First-principles data

formula, space group, case, functional, remark, result
rhombohedral ZnInGaO4, No. 160, "hydrogen substitutional on oxygen, ordered model, (1 Ga + 3 Zn)-coordinated O site, charge +1, no free-carrier scattering, 1e20 defects/cm³", r2SCAN + T-matrix and Boltzmann transport, "this method missed its lab check on dopants that give free carriers; the defect's scattering is probably a little low; the real, disordered material conducts heat much less well", average inverse phonon lifetime due to defects at 0.5 THz 0.012 ns⁻¹; average inverse phonon lifetime due to defects at 1 THz 0.20 ns⁻¹; average inverse phonon lifetime due to defects at 1.5 THz 1.4 ns⁻¹; average inverse phonon lifetime due to defects at 2 THz 14 ns⁻¹; average inverse phonon lifetime due to defects at 3 THz 69 ns⁻¹; average inverse phonon lifetime due to defects at 4 THz 55 ns⁻¹
initially unpassivated molybdenum (100) surface with sulfur adsorbed to an areal density of 10.1 atoms/nm², -, "removal of one surface atom as Mo(g), 0.79 nm² cell", r2SCAN+rVV10, not checked against measurements; an upper bound; r2SCAN+rVV10's magnetism here may be an artefact, "energy of removal at the most favourable site found, using surface ligands where any are needed 6.87 eV"
the reaction acac* + N2H4* → Hacac* + NH2NH* on Ru(10-11), -, "Hacac: acetylacetone (enol), acac: acetylacetonate", r2SCAN+rVV10//rev-vdW-DF2, not checked against measurements, reaction energy for separately adsorbed reactants and products 0.02 eV
free pair of neutral oxygen and silicon atoms, -, "lowest electronic state found, relative to the separate atoms", scalar-relativistic r2SCAN, not checked against measurements, interaction potential at an internuclear distance of 0.1 Å 8485.2 eV; interaction potential at an internuclear distance of 0.125 Å 5959.7 eV; interaction potential at an internuclear distance of 0.15 Å 4408.5 eV; interaction potential at an internuclear distance of 0.2 Å 2663.9 eV; interaction potential at an internuclear distance of 0.25 Å 1720.4 eV; interaction potential at an internuclear distance of 0.3 Å 1147.6 eV
charge-compensated Y/Sc co-doped polar orthorhombic HfO2 (Pca2_1) with Y on 6.25% and Sc on 6.25% of cation sites and vacancies on 3.12% of O sites, -, "stress-free, one quasi-random Hf28Y2Sc2O62 cell, single domain, axis 1 the long one and 3 along the polarization as counted from fluorite", r2SCAN+rVV10, not checked against measurements, "piezoelectric strain constant d33 -1.7 pm/V; piezoelectric strain constant d31 -1.0 pm/V; piezoelectric strain constant d32 -2.2 pm/V; piezoelectric strain constant d15 -0.6 pm/V; piezoelectric strain constant d24 7.2 pm/V; effective d33,f of a film clamped by its substrate, along c -2.73 pm/V"
HfO2, P42/nmc, "interstitial Li, with the pure elements as reservoirs", hybrid DFT (HSE06), a lower state may be missing; not checked against measurements, formation energy (EF = Eg/2) -0.49 eV; most stable charge state with the Fermi level at midgap 1 e; formation energy in the +1 charge state with the Fermi level at the valence band maximum -3.65 eV
gas-phase dissociation 4-CF3C6H4NH2 → C7H4F3 (SMILES FC(F)(F)c1cc[c]cc1) + NH2, -, parent molecule: 4-(trifluoromethyl)aniline, ωB97M-V//ωB97X-D3(BJ), not checked against measurements, dissociation energy at 0 K 4.59 eV
single Bi adatom on a free-standing pristine 1T-SnS2 monolayer, -, -, RPBE on r2SCAN+rVV10 geometries, the same calculation in r2SCAN+rVV10 missed its lab check; may not be converged, "E_sheet + E_free atom − E_sheet+atom at the most stable site 1.02 eV; energy at the penetration transition state, referenced to the free atom 2.23 eV"
electron-impact polar dissociation of Rh(NH2) gas to NH2⁻ + Rh⁺, -, -, B2GP-PLYP-D3(BJ)//ωB97X-D3(BJ), not checked against measurements; an atom's spin-orbit lowering may be too small, 0 K thermochemical threshold energy 9.24 eV
Si(100)-(2×1):H with one H on each dimer atom, -, "etch step (*Si)2(*SiH)SiF + HF(g) + HF(g) → (*Si)2SiF2 + *SiH2 + HF(g) (HF breaking the Si-Si dimer bond, with a second HF as the proton's relay), 1.18 nm² cell", RPBE//r2SCAN+rVV10, r2SCAN+rVV10 missed its lab check on barriers; other bonds change too, "Ea,rev (from the adsorbed products) 0.50 eV"
α-cristobalite SiO2(101) with 4.9 Q3 silanols per nm², -, "etch step (*O)3Si(OH) + H2O(g) + H2O(g) → (*O)2Si(OH)2 + *OH + H2O(g) (H2O breaking the Si-O back bond, with a second H2O as the proton's relay), 1.63 nm² cell", r2SCAN+rVV10, -, "ZPE correction to the activation energy from the adsorbed state -0.10 eV; zero-point energy correction to the transition-state energy, relative to the separated reactants 0.15 eV; zero-point-energy correction to the reactant co-adsorption energy before reaction 0.25 eV; zero-point correction to ΔEr, non-interacting reactants to non-interacting products 0.11 eV"
hexagonal SiC, No. 186, "4H polytype, in tension along [10-10], other stresses relaxed", RPBE, the same calculation in r2SCAN missed its lab check, "theoretical tensile strength, taken at the first true-stress peak 47.6 GPa"
planar-constrained hexagonal h-AlN with 8.33% of the cations replaced by Gd, -, "stress-free, one quasi-random Al44Gd4N48 cell", DFT (r2SCAN), not checked against measurements, ΔE vs. wurtzite (B4) 243.8 meV per formula unit
hexagonal NbN, No. 187, cobalt substitutional on niobium, optB86b-vdW on r2SCAN geometries, not checked against measurements, heat of solution of cobalt (references: bulk Co and bulk Nb) 3.50 eV
the reaction cyclo[CH(CH2CH3)CH2CH2CH2CH2]* → cyclo[C(CH2CH3)CH2CH2CH2CH2]* + H* on Al/Ni-terminated NiAl(110), -, -, r2SCAN+rVV10//rev-vdW-DF2, not checked against measurements, reaction energy for separately adsorbed reactants and products 0.84 eV
reaction Ir(EtCp)(cod)* → Ir(cyclo[C(CHCH3)CHCHCHCH])(cod)* + H* on Ir(111) precovered with 0.6 (EtCp) per nm², -, "1.61 nm² cell, cod: 1,5-cyclooctadiene", optB88-vdW//rev-vdW-DF2, the same calculation in rev-vdW-DF2 missed its lab check on clean surfaces' barriers, activation energy from the adsorbed reactant 0.95 eV
"O-site vacancy in amorphous quaternary In–Ga–Zn–O, In:Ga:Zn = 3:1:2", -, 168-atom sample no. 1, HSE06 (relaxed in HSE06), a learned potential made the glass; not checked against measurements; corrected for the glass's own relaxation, "activation energy for long-range migration out of the deepest trap site, charge +2 1.35 eV"
O vacancy in an orthorhombic-phase Hf0.5Zr0.5O2 stack with TiN(111) top and bottom electrodes and an additional 5.6 O atoms/nm², -, "3.9 Å from the electrode's outer plane at interface 1, in the orthorhombic Hf0.5Zr0.5O2, at a site bonded to 2 Hf + 1 Zr, 6.3×10¹³ per cm²", hybrid DFT (HSE06), one site in one model; includes a false magnetism of the electrode; not checked against measurements, "defect formation energy at the electrode Fermi level, referenced to O2 molecules 5.87 eV; E_scav(O), this site → interstitial in the electrode interior (negative = exothermic) 6.95 eV; gettering energy of this site's O at pre-existing N vacancies in the electrode (negative = favorable) 1.42 eV; ΔE_seg of O from this site to the nearer interface (negative = favourable) 1.47 eV"
surface reaction CH3C(O)NCH2_ads → CH3C(O)NCH_ads + H_ads on single-crystal Cu(111), -, -, harmonic transition-state theory on rev-vdW-DF2, this method missed its lab check on barriers, "lg(k_fwd/s⁻¹) at 200 °C 1.2; lg(k_fwd/s⁻¹) at 300 °C 3.3; lg(k_fwd/s⁻¹) at 400 °C 4.9; log10(k_rev/s⁻¹) at 300 °C, per site at unit coverages 8.7; log₁₀ of the surface reaction probability per collision from the gas phase at 300 °C -4.2"
amorphous phase of Si3N4, -, "one He atom, at one cell's lowest site, centred 2.61 Å from the nearest atom of the undisturbed glass, closest contact He to N 2.63 Å, at rest", r2SCAN+rVV10, a learned potential made the glass, largest harmonic wavenumber of the guest species with the host immobilized 340 cm^-1; 2nd highest harmonic eigenfrequency of the guest with the glass immobilised 290 cm^-1; 3rd highest harmonic frequency of the guest (host atoms fixed) 110 cm^-1
amorphous Al2O3 with 7.2 OH/nm², -, "reaction Mo(CO)6 → Mo(CO)5* + CO at a full inhibitor layer of hexanethiol (bound by HexSH + OH* → C6H13S* + H2O; 4.5 per nm²), less one molecule per cell,, 1.11 nm² cell", rev-vdW-DF2//r2SCAN+rVV10, not checked against measurements; one patch of a glass that a learned potential made; the slab has a lower form, "ΔE, separated reactants → separated products 1.25 eV"
interstitial hydrogen in amorphous Ga2O3, -, "180-atom sample no. 6, Fermi level at the conduction band minimum, against ½H2", DD-PBE0, "a learned potential made the glass; the activation energy is too high, to judge by measurements", "E_f + Em (lowest formation energy, long-range migration barrier), q = +1 1.65 eV"
a-In–Ga–Zn–O with cation ratio In:Ga:Zn = 1:1:4, -, "O atom (bonded to 1 In and 3 Zn at 1.88 to 2.13 Å), defect-free, quenched sample 4", HSE06 on r2SCAN geometries, such values missed their lab check; a learned potential made the glass, ¹⁷O quadrupole coupling constant (C_Q) -1.97 MHz
transition state for gas-phase ligand exchange between GeH4 and AlCl3 to give GeH3Cl and AlHCl2, -, singlet path, ωB97X-D3(BJ), -, Ge-H distance (breaking bond) 1.88 angstrom; Mayer bond order of the scissile germanium–hydrogen bond 0.37; Al-Cl distance (breaking bond) 2.21 angstrom; Mayer bond order of the scissile aluminum–chlorine bond 0.79; bond-forming Ge···Cl distance 2.50 angstrom; BO_Mayer(Ge–Cl) of the forming bond 0.46